Simulation summary

Within HSE, O added to a regular Si-Si bond near the interface of SiO2 on Si-strained Si0.5Ge0.5(001) (depth in Si0.5Ge0.5 = 1.6 Å, relative to interface 1) (remark: one site in one model; shallow levels aren't counted) is found to have a thermodynamically stable charge state for all Fermi levels in the Si0.5Ge0.5 gap of 0.00 e.